Simulation summary

## CuAu3Sn4Sb4 (P-43m)
r²SCAN+rVV10 results
remark: doubtful: it includes the strain energy of another functional's geometry
energy of mixing from AuSnSb and CuSnSb in the F-43m structure: 7.646 meV/atom